{"formula": "SiBr4 adsorbed on the TiSi2 (131) facet terminated by silicon and titanium (C54 structure, a axis shortest, c axis longest)", "xc": "r2SCAN+rVV10//rev-vdW-DF2", "remark": "the same calculation in rev-vdW-DF2 missed its lab check; a pose with a barely broken bond is lower; some starts fell apart, so it may be short-lived", "ΔE_ads (negative for stable adsorption) [eV]": -0.83, "formation energy referenced to gas-phase HBr, SiH4 and H2 [eV]": -3.96}
{"formula": "shorted metal-ferroelectric-metal structure of Pca2_1 Hf0.5Zr0.5O2(001) with W(110) as top and bottom electrodes", "case": "8 cation planes thick, ordered alloy, bcc W strained to fit the film, abrupt single-domain model, polarization counted from cubic fluorite, with Ti in place of all the outermost cations at its top interface, at the bottom electrode", "xc": "RPBE on r2SCAN+rVV10 geometries", "remark": "the same calculation in r2SCAN+rVV10 missed its lab check; includes any change in the interface's bonding", "Φn(P away from electrode) − Φn(P toward electrode) [eV]": -0.26}